Calculated properties

bare Ir(111), surface Ir atom (bonded to 9 Ir, and to N of the adsorbate; 0.1 Å above the adsorbate-free surface's top heavy atom) beside intact adsorbed MeNH2, coverage 0.98 per nm² by r2SCAN+rVV10 -> shortest bond length Ir-Ir 2.72 Å, longest bond length Ir-Ir 2.74 Å, bond length Ir-N (to the adsorbate) 2.15 Å